With rev-vdW-DF2//r²SCAN+rVV10, we obtain for the reaction O-[C6H11]* + MoCl5 → O-MoCl4* + [C6H11]Cl at a full inhibitor layer of 3-hexyne (bound by hexyne + H* → C6H11*; 2.5 per nm²) on amorphous HfO₂ with 6.7 OH/nm² (1.19 nm² surface unit cell) (remark: not checked against measurements; an unconfirmed saddle; one patch of a glass that a learned potential made; the adsorbed precursor is ionized, so this holds only at about one per cell) a surface reaction barrier starting from the adsorbed state of 1.35 eV. Calculations on the reaction MoCl5 → MoCl4* + Cl* at a full inhibitor layer of methanesulfonic acid (bound by MeSO3H + OH* → CH3SO3* + H2O; 3.6 per nm²) on amorphous Al₂O₃ with 7.2 OH/nm² (at a gas pressure of 10 Pa, in a 1.11 nm² simulation cell) with transition-state theory on r²SCAN+rVV10 (remark: not checked against measurements; one patch of a glass that a learned potential made; the slab has a lower form; with estimated vibrations) yield a log10 of the attempt frequency for reaction from the adsorbed state in s⁻¹ at 400 °C of 13.2 and a log k (base 10, k in s⁻¹) for the surface reaction from the adsorbed state at 400 °C of -7.3. Calculations on interstitial F next to interstitial O in 4H-SiC (P63mc) (4H polytype, charge +1, on the C site with 4 Si at 1.88 to 1.90 Å, atom: F with 1 C at 1.46 Å and 1 Si at 1.92 Å, part of the defect) with r²SCAN ΔSCF (remark: such values missed their lab check, which had only other elements) yield a F 1s XPS chemical shift vs. F on the C site (q = +1) of 0.03 eV, an initial-state contribution to the F 1s core-level shift relative to substitutional F on the C site in charge state +1 of 0.18 eV and a final-state relaxation contribution to the F 1s BE shift (reference: F on the C sublattice at charge +1) of -0.15 eV. Calculations on the fragmentation of surface-bound SiIN(CH₃)₂ into surface-bound N(CH₃)₂ and SiI on the Si-terminated (021) plane of C49-type TiSi₂ (a shortest, b longest) with rev-vdW-DF2 (remark: not checked against measurements) yield a surface reaction energy ΔE, each adsorbate in its own cell of -0.43 eV. With rev-vdW-DF2, we obtain for dissociation of adsorbed cyclo[CH(O)CH₂CH₂CHCHCH₂CH₂CH] into cyclo[CCH₂CH₂CHCH(O)CH₂CH₂CH]* and H* on Ir(211) (remark: this method missed its lab check) an intrinsic activation energy of the surface step, from the adsorbed reactant of 0.10 eV. Calculations on the reaction N-H* + SiH2I2 → N-SiHI2* + H2 (first ligand exchange) on β-Si₃N₄(0001) terminated with 6.0 NH₂ and 6.0 NH groups per nm² (1.50 nm² surface cell) with r²SCAN+rVV10 (remark: this method missed its lab check on barriers) yield an E_act (adsorbed reactants → TS) of 1.49 eV, a transition-state energy relative to the separated reactants of 0.80 eV, a transition-state energy relative to the adsorbed products of 1.91 eV and an overall energy barrier including desorption (largest rise from any state to a subsequent one) of 1.49 eV. Calculations on an inhibitor layer of 2,2,6,6-tetramethyl-3,5-heptanedione (enol) (bound by Hthd → C11H19O2* + ½ H2) on bare Ru(0001) surface (1.57 nm² surface unit cell) with r²SCAN+rVV10 (remark: this method missed its lab check on layers' densities and losses) yield a coverage at saturation, defined by site exhaustion or by further molecules gaining over 2.0 eV less than the first of 1.9 molecules per nm². Calculations on an antiparallel-stacked SnSe₂ bilayer in the AbC AcB configuration (under +2% biaxial strain, stacking listed bottom to top, anions in uppercase) with rev-vdW-DF2 (remark: not checked against measurements) yield an electrostatic potential offset between vacuum plateaus (top minus bottom) of 38.4 mV, a rigid-layer shear mode frequency of 20.2 1/cm, an interlayer breathing frequency ωLB in the rigid-layer model of 28.3 1/cm and a ⟨φ⟩_top − ⟨φ⟩_bottom (layer averages of the electrostatic potential at the atoms) of 43.1 mV. With B2GP-PLYP-D3(BJ)//ωB97X-D3(BJ), we obtain for the gas-phase reaction e + In(CF₃)₂ → CF₃⁺ + In(CF₃) + 2e (remark: not checked against measurements) a 0 K thermochemical threshold energy of 9.81 eV. With r²SCAN+rVV10, we obtain for the reaction Cl* + H* → HCl(g) (recombinative desorption) at neighbouring atoms of two dimers in one row (Ge-Cl and Ge-H) on otherwise H-terminated Ge(001)-2×1 with +1.5% in-plane strain (surface cell area 2.64 nm²) (remark: not checked against measurements) a reaction energy to the separated products of 2.36 eV. With optB88-vdW//rev-vdW-DF2, we obtain for the (112) facet of tetragonal WSi₂, Si-terminated, with adsorbed SiCl (1.24 nm² surface supercell) (remark: not checked against measurements; the surface itself rearranges) a ΔEf per adsorbate at θ = 6.4 nm⁻² (ref. SiH₄(g), HCl(g), H₂(g)) of -1.18 eV and a ΔEf per adsorbate at θ = 10.5 nm⁻² (ref. SiH₄(g), HCl(g), H₂(g)) of -0.92 eV. With r²SCAN, we obtain for a freestanding nanowire (growth direction [100], diameter 0.92 nm) of Al₃Sc (Pm-3m) (16-atom Al₁₂Sc₄ repeat unit, axial transport at 300 K) (remark: not checked against measurements; very sensitive to the Fermi level) a ballistic conductance Gb of 2.57 G₀, a ballistic conductance per unit cross-sectional area of 0.299 ×10¹⁵ S/m², a Sharvin conductance per unit area relative to the bulk value of 0.514 and a σ/σ_bulk in the constant relaxation time approximation with τ = τ_bulk of 0.215. Calculations on a Zn atom (bonded to 4 O; 3.66 Å from the defect) at interstitial H (charge -1; as a hydroxyl; nearest metals Ga at 2.5 Å, Zn at 2.7 Å, In at 2.8 Å, In at 3.1 Å and In at 3.1 Å) in reduced-density amorphous InGaZnO₄ (ρ = 4.75 g cm⁻³) with HSE06 on r²SCAN geometries (remark: such values missed their lab check; a learned potential made the glass; metals trap two of the electrons, and in HSE06 such forms are almost never as stable as charge +1; includes a lasting rearrangement of the glass; the sign means little, as η is near 1) yield a ⁶⁷Zn C_Q of -26.6 MHz. With r²SCAN + Boltzmann transport with a constant mean free path, we obtain for Nb3S4 (P63/m) (r2SCAN structure) (remark: not checked against measurements) a transverse ordinary magnetoresistance Δρ/ρ0 (three-axis mean, B × mean free path = 100 T·nm) of 2.1 %, a transverse ordinary magnetoresistance Δρ/ρ0 (three-axis mean, B × mean free path = 1000 T·nm) of 73 %, a longitudinal orbital MR ratio [ρ(B) − ρ(0)]/ρ(0) at Bℓ = 100 T nm, three-axis mean of 1.1 % and a longitudinal orbital MR ratio [ρ(B) − ρ(0)]/ρ(0) at Bℓ = 1000 T nm, three-axis mean of 29 %. With ωB97M-V/SMD//B3LYP-D4, we obtain for the aqueous cleavage of the Si-O bond of Si(OSiH3)2F-OSiH3 (a cluster model of SiO2) by water (helped by NH4⁺) (associative pathway, 3 additional explicit waters, etchant concentration 1 mol/L) (remark: this method missed its lab check; in ωB97M-V/SMD it lies below a neighboring minimum, so is no barrier from that side) a ΔG of TS2 vs. separated reactants (H transfer, 25 °C) of 57.0 kJ mol⁻¹, a Gibbs free energy of TS3 (H transfer) relative to the separated reactants at 25 °C of 65.7 kJ mol⁻¹ and a ΔG‡ of TS4 (Si–O bond scission) measured from the separated reactants at 25 °C of 62.9 kJ mol⁻¹. Calculations on MoI₂ on Mo(111) with rev-vdW-DF2 yield a shortest bond from adsorbate Mo to surface Mo of 2.42 Å, a shortest I-Mo distance (adsorbate I, surface Mo) of 2.88 Å and a longest molybdenum-iodine bond length in the adsorbate of 2.95 Å. Calculations on the reaction Si2H6(g) → SiH3* + SiH3* (dissociative adsorption; SiH3 goes to the Ge atom and SiH3 to the Sn atom) at the two atoms of one dimer (bare Ge and bare Sn) on otherwise H-covered Ge(001)-2×1 (2.56 nm² cell) with rev-vdW-DF2//r²SCAN+rVV10 (remark: r2SCAN+rVV10 missed its lab check on barriers) yield a barrier height referenced to the adsorbed state of 0.40 eV, a transition-state energy relative to the separated reactants of 0.00 eV, a ΔE‡_rev of 1.42 eV and an energetic span δE, max(Ej − Ei) with state j after state i of 0.40 eV. With transition-state theory on r²SCAN+rVV10, we obtain for the reaction Si-Si + HF → Si-F + H-Si of one molecule with one Si-Si bond in amorphous SiC:H with a hydrogen content of 42 at.% (simulation cell Si₄₀C₄₄H₆₀) (attack on one representative Si center with 1 H, 1 C and 2 Si neighbors, breaking its 2.4 Å bond to Si with 3 C and 1 Si neighbors at 89°, 111° and 119° to that bond) (remark: not checked against measurements; the glass is a bond-switching model; other bonds change too; may be several orders of magnitude too high; the highest of 2 saddles; no tunnelling or back reaction) a log10 rate coefficient (s⁻¹, molecule already at the bond, 25 °C) of -19.9 and a log₁₀ of the pseudo-first-order rate constant per bond in s⁻¹, in equilibrium with gas at 1 bar and 25 °C of -19.9. With r²SCAN+rVV10, we obtain for Cu(111) with adsorbed Mo(C₆H₆)₂ and no other surface species or termination layer (molecularly adsorbed at 1.14 per nm²) a deformation energy of the substrate of 0.01 eV, an adsorbate preparation energy of 0.00 eV, an E_int between the deformed adsorbate and surface of -1.04 eV and a nonlocal correlation contribution to the adsorption energy (dispersion) of -0.62 eV. With r²SCAN+rVV10, we obtain for polar orthorhombic (Pca21) HfO₂ with Y on 12.5% of the cation sites and Ta on 12.5% of the cation sites (no applied stress, random alloy modelled by one Hf₂₄Y₄Ta₄O₆₄ SQS, single-domain, axis convention: 1 the longest axis, 3 parallel to P on the fluorite-referenced branch) (remark: not checked against measurements) a piezoelectric coefficient e33 of -1.56 C m⁻², a piezoelectric coefficient e31 of -1.80 C m⁻², a piezoelectric coefficient e32 of -1.51 C m⁻², a piezoelectric coefficient e15 of -0.26 C m⁻² and a piezoelectric coefficient e24 of 0.70 C m⁻². Calculations on Al on Hf's site in HfZrO4 (Pc) (polar orthorhombic phase, Hf and Zr in alternate (001) planes, charge +1, spin 1, about C1 symmetry, nucleus: O with 1 Hf at 2.02 Å, 1 Zr at 2.12 Å and 1 O at 2.26 Å, 2.78 Å from the atom with the most spin) with HSE06 (remark: a lower, rearranged state exists) yield a principal component of A(¹⁷O) with the smallest absolute value of 26.3 MHz, an intermediate-magnitude principal value of the ¹⁷O hyperfine tensor of 27.0 MHz, a ¹⁷O A-tensor eigenvalue of largest magnitude of -119 MHz and a core-polarization contribution to the ¹⁷O isotropic hyperfine coupling constant of 41.5 MHz. Calculations on wurtzite AlN with Y on 16.7% of the cation sites ((0001) film at +2% biaxial strain, one quasi-random Al40Y8N48 cell, uniform polarization reversal through the layered hexagonal structure) with PBEsol yield a switched charge density along c divided by two (Ps) of 107.9 μC/cm². Calculations on electron-impact ion-pair formation from gas-phase WOI giving WI⁺ and O⁻ with PBE0-D3(BJ)//ωB97X-D3(BJ) (remark: not checked against measurements) yield a 0 K thermochemical threshold energy of 13.53 eV. With HSE06 on r²SCAN+rVV10 geometries, we obtain for monoclinic (P21/c) ZrO2 with Te on 6.25% of the cation sites (stress-free, one quasi-random Zr30Te2O64 cell) (remark: not checked against measurements) a theoretical VBM–CBM gap (counting any defect levels) of 4.29 eV.